Calculated properties

Q: What does PBE give for the Ca-Zr-Bi compound CaZrBi₂ (R3̄m, rhombohedral)?
A: The cell length a is 4.302 Å, the unit cell dimension c is 22.65 Å, the volumetric mass density is 7.537 g/cm³ and the avg. NN distance r_NN is 3.075 Å.

Q: What does r2SCAN give for MgTi2O4 (Fd-3m) (at 10 GPa)?
A: The cell length a is 8.328 Å, the volumetric mass density is 4.233 g/cm³, the avg. NN distance r_NN is 1.940 Å, the distance from titanium to the closest atom in its first coordination shell is 2.023 Å, the longest Ti bond length in the first coordination shell is 2.023 Å and the (V − V_0)/V_0 is -4.692 %.
In experiments on MgTi2O4 (spinel, Fd-3m) at ambient pressure, a = 8.474 Å (normal spinel) and the density is 4.05 g/cm³ (pycnometry).

Task: estimate the PBEsol result for the Fe-Co-Ni compound Fe₂Co₃Ni₃ (P4mm, tetragonal) (+1.5% (110) biaxial strain).
Answer: cell length a 3.495 Å, unit cell dimension c 7.059 Å, volumetric mass density 8.951 g/cm³, avg. NN distance r_NN 2.441 Å, distance from nickel to the closest atom in its first coordination shell 2.441 Å and longest Ni bond length in the first coordination shell 2.505 Å

Task: estimate the r2SCAN result for ordered CdSe₀.₅Te₀.₅ (C222, orthorhombic) (P4̄m2 site ordering).
Answer: cell length a 6.359 Å, cell parameter along the b axis 19.07 Å, unit cell dimension c 6.329 Å, volumetric mass density 5.599 g/cm³ and avg. NN distance r_NN 2.719 Å